Computed values

We ran r²SCAN on r²SCAN+rVV10 geometries on a free-standing (110) film of 6 cation layers cut from tetragonal (P42/nmc) HfO2 (indexed on a 3.6 × 3.6 × 5.2 Å cell, with 1 × (O added as a peroxide) on each face per 26 Å² cell) (remark: not checked against measurements; it may have no barrier to the lower form; only metastable) and found that its surface energy σ (mean of both faces, relative to the crystal and free O2 at 0 K) is 1.92 J/m², its total energy referenced to the bulk monoclinic (P21/c) crystal and isolated O2 molecules at T = 0 K is 667.9 meV per cation and its magnitude of the vacuum-level step across the film is 0.00 eV.

When an unsupported (10-10) nanosheet of 4 cation layers taken from the wurtzite polymorph of AlN (P6_3mc) (no adsorbates) is calculated with r²SCAN+rVV10 (remark: not checked against measurements), the surface energy σ (mean of both faces) is 2.64 J/m², the relative energy (bulk P63mc wurtzite taken as zero) is 634.4 meV per cation and the magnitude of the vacuum-level step across the film is 0.01 eV.

When a free-standing (011) film of 8 cation layers cut from monoclinic (P21/c) ZrO2 (1×2 cell, bare) is calculated with PBEsol on r²SCAN+rVV10 geometries (remark: not checked against measurements), the surface energy σ (mean of both faces) is 1.49 J/m², the energy above the bulk monoclinic (P21/c) polymorph is 441.0 meV per cation and the magnitude of the vacuum-level step across the film is 0.00 eV.

We ran one-shot HSE06 on r²SCAN+rVV10 orbitals and geometries on a free-standing (112) film of 3 cation layers cut from tetragonal (P42/nmc) Hf0.5Zr0.5O2 (indexed on a 3.6 × 3.6 × 5.2 Å cell, Hf and Zr in alternate planes, bare, held to its symmetry) (remark: not checked against measurements; keeps its phase only while its symmetry is held) and found that its surface energy σ (mean of both faces) is 1.75 J/m² and its energy above the bulk monoclinic (P21/c) polymorph is 1463.8 meV per cation.